Simulation summary

Within r²SCAN, As on Ga's site near the interface of Al2O3 on As-terminated In0.5Ga0.5As(001) (5.5 Å into the In0.5Ga0.5As from interface 1, the upper As-terminated (001) face of In0.5Ga0.5As against Al2O3) (remark: one site in one model; one charge is only metastable; the same calculation in HSE06 missed its lab check) is found to have a trap energy ET − EV for the +2/+1 transition, with respect to the In0.5Ga0.5As valence band of -0.17 eV.